crystal & symmetry & case & functional & remark & result \\
\hline
orthorhombic BaZnSnS4 (barium zinc tin sulfide) & Fdd2 & tin antisite on the zinc site (Sn_{Zn}), 16b (0.11, 0.12, 0.75) & r2SCAN+rVV10 with HSE06 band edges & further charges may be stable & PL band width W(300 K) for electron capture by the +1 state 0.50 eV \\
BN & F-43m & Si on N's site & DD-RSH-CAM & - & PL band width W(300 K) for electron capture by the 0 state 0.74 eV \\